Within r²SCAN + a Boltzmann size-effect model, La1 Pd2 Si2 in No. 139 ((100) surface orientation, in-plane transport direction orthogonal to [010], no grain boundaries, purely diffuse surface scattering) (remark: not checked against measurements; its bulk resistivity comes from a calculation that missed its lab check) is found to have a thin-film resistivity at 295 K and 5 nm thickness of 16.0 μΩ·cm, a thin-film resistivity at 295 K and 10 nm thickness of 13.4 μΩ·cm and a thin-film resistivity at 295 K and 20 nm thickness of 12.0 μΩ·cm.